Calculated properties

* Ti2NbC3 in No. 62: GGA-PBEsol magnetic moment per atom 0.00 μB per atom
* Ti6PtSb in No. 200: r²SCAN (remark: the magnetic order is undecided) magnetic moment per atom 0.00 μB per atom